{"compound": "clean Cu(111)", "system": "ordered monolayer of the phosphonic acid C6H6F9O3P (R-PO(OH)2 → RPO3H* + ½ H2, R = 1H,1H,2H,2H-perfluorohexyl), 3.04 molecules/nm², 1 per cell", "method": "optB88-vdW on rev-vdW-DF2 geometries", "remark": "this kind of calculation missed its lab check; such changes were mostly too negative; noisy by about 0.05 eV", "Φ_coated − Φ_uncoated [eV]": 0.42}